First-principles data

Within r2SCAN, $\mathrm{Si_{Zr}}$-$\mathrm{Si_{Zr}}$ in baddeleyite (zirconium oxide) (charge 0, C1 symmetry, local vibrational mode: the 3rd highest of 3) (remark: its lab check passed, but had no case like this) is found to have a wave number within the harmonic approximation of 859 1/cm, a vibrational wavenumber in the harmonic approximation using a cell with 72 sites and a single k point of 867 1/cm and a harmonic frequency with ³⁰Si replacing ²⁸Si at both Si sites of the defect of 856 1/cm.

The band of the bend of OH bonded to Si (the higher in wavenumber of 2 such; one mode per cell) at the reacting site before the step Hf-O-H* + AlMe3 → Hf-O-AlMe2* + CH4 (earlier: HfCl4 binds at O-H and loses Cl as HCl, then H2O replaces the grafted group's Cl with OH, releasing HCl (three times)) on α-cristobalite SiO2(101) with 4.9 single silanols per nm² (1.6 nm² cell) was studied in PBEsol (remark: such values missed their lab check in r2SCAN+rVV10), where its wave number (harmonic) equals 1108 1/cm.

The band of the umbrella of CH3 bonded to N (6 modes per cell) at the reacting site after the step S-H* + Hf(NMe2)4 → S-Hf(NMe2)3* + HNMe2 on SH/H-terminated Ge(100)-(2×1) (one of each per dimer, all SH on the same side of the dimer row) (1.3 nm² per periodic cell) was studied in r2SCAN+rVV10 (remark: the product may have lower forms), where its harmonic vibrational frequency (intensity-weighted average) equals 1449 1/cm and its harmonic frequency with H replaced by D equals 1100 1/cm.

The band of the antisymmetric deformation of CH3 bonded to Si (6 modes per cell) at the reacting site after the step O-H* + SiMe3(NMe2) → O-SiMe3* + HNMe2 on AlN(10$\bar{1}$0) with 1 ML OH atop surface Al and 1 ML H atop surface N (one per site) (0.9 nm² per periodic cell) was studied in PBEsol (remark: the product may have lower forms), where its harmonic vibrational frequency (intensity-weighted average) equals 1396 1/cm.